DFT results

B1 Mg1 O4 Sc1 (space group P2₁/m, No. 11) by r2SCAN => formation energy from the elements -3.18 eV atom⁻¹
RbLiO (space group Cmce) by r2SCAN => formation energy from the elements -1.52 eV atom⁻¹
Ge2 P2 S6 (space group P3, No. 143) by r²SCAN+D4 => formation energy from the elements -0.20 eV atom⁻¹
strontium hydride chloride (space group P4/nmm, No. 129) by r²SCAN+rVV10 => formation energy from the elements -1.88 eV atom⁻¹
Ag3 As2 Cs3 (space group R-3m, No. 166) by r²SCAN+rVV10 => formation energy from the elements -0.44 eV atom⁻¹
Ag1 Se2 Y1 (space group P-3m1, No. 164) by r²SCAN+rVV10 => formation energy from the elements -1.41 eV atom⁻¹
CH₆B₆As (space group P-3m1, No. 164) by r2SCAN => formation energy from the elements -0.24 eV atom⁻¹
monoclinic Sr₂CdWO₆ by r²SCAN+rVV10 => formation energy from the elements -2.69 eV atom⁻¹